Simulation summary

r2SCAN+rVV10 gives a C atom (in a molecule with no bond to the surface; bonded to 3 H and N; one of 8 alike) of intact adsorbed Sn(NMe2)4 on amorphous SiO₂ with a surface Si-CH₃ density of 4.1 nm⁻² (surface coverage 0.69 nm⁻²) (remark: one small patch, and a learned potential made the glass) a shortest C-H bond distance of 1.09 Å, a largest bonded C–H distance of 1.10 Å, a C–N bond length of 1.44 Å and a perpendicular height above the outermost heavy atom of the adsorbate-free substrate of 4.3 Å.

r2SCAN+rVV10 gives a C atom (in C6H19N3Sn; bonded to 3 H and N; one of 6 alike) of reacted Sn(NMe2)4 (split into C6H19N3Sn (with H from the slab, on Si) and C2H6N (on Si)) on Si(100)-(2×1):H,OH with one of each on every dimer and all OH along the same edge of the row (surface coverage 0.85 nm⁻²) (remark: other products may be lower) a shortest C-H bond distance of 1.09 Å, a largest bonded C–H distance of 1.10 Å, a C–N bond length of 1.44 Å and a perpendicular height above the outermost heavy atom of the adsorbate-free substrate of 2.0 Å.

r2SCAN+rVV10 predicts that a C atom (bonded to 3 H, and to 3 Ru of the surface) of intact adsorbed CH3 on Ru(0001), with a quarter layer of O in hcp hollows (2×2) (coverage 0.99 per nm²) has a shortest C-H bond distance of 1.10 Å, a largest bonded C–H distance of 1.14 Å, a min. C-Ru bond length (to surface) of 2.29 Å, a maximum bond length r_max(C–Ru_surf) of 2.34 Å and a perpendicular height above the outermost heavy atom of the adsorbate-free substrate of 0.6 Å.

r2SCAN+rVV10 predicts that a C atom (bonded to 2 H and 2 C; 3.4 Å above the adsorbate-free surface's top heavy atom; one of 3 alike) of intact adsorbed HexSH on clean Mo(110) (surface coverage 0.89 nm⁻²) (remark: at best metastable, as a reacted form is lower) has a shortest C-H bond distance of 1.10 Å, a largest bonded C–H distance of 1.11 Å and a bond length d(C-C) of 1.52 Å.

r2SCAN+rVV10 gives a C atom (in C2H7NSi; bonded to 3 H and N; one of 2 alike) of the adsorbed product of the step N-H* + N-SiH(NMe2)2* → (N)2SiH(NMe2)* + HNMe2 (earlier: SiH(NMe2)3 binds at N-H and loses NMe2 as HNMe2) on NH₂/NH-terminated β-Si₃N₄(0001) with 6.0 NH₂ nm⁻² and 6.0 NH nm⁻² (surface coverage 0.67 nm⁻²) (remark: the product may have lower forms) a shortest C-H bond distance of 1.09 Å, a largest bonded C–H distance of 1.10 Å, a C–N bond length of 1.45 Å and a perpendicular height above the outermost heavy atom of the adsorbate-free substrate of 2.6 Å.

r2SCAN+rVV10 predicts that a C atom (in C5H7O2; bonded to 3 H and C; one of 2 alike) of reacted acetylacetone (enol) (split into C5H7O2 (on Hf) and H (on O)) on HfO₂(-111) (monoclinic, hydroxylated, 2.3 terminal OH nm⁻² + 2.3 bridging OH nm⁻²) (surface coverage 0.76 nm⁻²) (remark: other products may be lower) has a shortest C-H bond distance of 1.09 Å, a largest bonded C–H distance of 1.10 Å, a bond length d(C-C) of 1.50 Å and a perpendicular height above the outermost heavy atom of the adsorbate-free substrate of 2.2 Å.

r2SCAN+rVV10 predicts that a C atom (in C8H23N4Ti; bonded to 2 H and N, and to 3 W of the surface; one of 2 alike) of reacted Ti(NMe2)4 (split into C8H23N4Ti (on W) and H (on W)) on clean W(110) (surface coverage 0.88 nm⁻²) (remark: other products may be lower) has a shortest C-H bond distance of 1.11 Å, a largest bonded C–H distance of 1.13 Å, a C–N bond length of 1.44 Å, a min. C-W bond length (to surface) of 2.27 Å, a maximum bond length r_max(C–W_surf) of 2.59 Å and a perpendicular height above the outermost heavy atom of the adsorbate-free substrate of 1.8 Å.

r2SCAN+rVV10 predicts that a C atom (bonded to 3 H and C; one of 3 alike) of intact adsorbed InEt3 on hydroxylated α-Al₂O₃(0001) slab carrying 15.3 bridging OH groups per square nanometer of surface (surface coverage 0.73 nm⁻²) has a shortest C-H bond distance of 1.09 Å, a largest bonded C–H distance of 1.10 Å, a bond length d(C-C) of 1.53 Å and a perpendicular height above the outermost heavy atom of the adsorbate-free substrate of 3.1 Å.